r2SCAN+rVV10 predicts that the reaction SiMe2(nBu)(NMe2) → C8H20NSi* + H* (by C-H scission, on the surface's metal atoms; SiMe2(nBu)(NMe2) = butyl(dimethylamino)dimethylsilane) on bare TiN(100) slab (1.16 nm² cell) (remark: crowded by its periodic images) has a QTAIM charge of the reacting Ti atom at the transition state of 1.84 e, a QTAIM charge of the reacting C atom at the transition state of -1.11 e and a QTAIM charge of the reacting H atom at the transition state of -0.20 e.

r2SCAN on r2SCAN+rVV10 geometries predicts that a C atom (in C3NiO3; bonded to O and Ni, and to Ru of the surface; one of 2 alike) of the adsorbed product of the step Ni(CO)4 → Ni(CO)3* + CO* on adsorbate-free Ru (0001) facet (coverage 0.99 per nm²) (remark: the product may have lower forms) has a ground-state Bader charge of C of 0.79 e, a q_Bader(C) with the core hole (hole charge included) of 0.12 e and an extra electrons in the adsorbate's Bader volumes with the core hole relative to the ground state (overestimate of charge transfer) of 1.07.

rev-vdW-DF2 gives a 4-atom Ag cluster on the bare GaAs(110) surface (unreacted with the surface) (remark: the same calculation in r2SCAN+rVV10 missed its lab check; the flat form isn't level) an energy of the heaped or upright form less the flat-lying form of 0.89 eV.

optB88-vdW//rev-vdW-DF2 predicts that H loss from cyclo[CCHCHCHCHCH]* to the surface, giving cyclo[CCCHCHCHCH]* + H*, on Mo(110) (remark: not checked against measurements) has a reaction energy E_rxn, non-interacting separate adsorbates of -0.47 eV.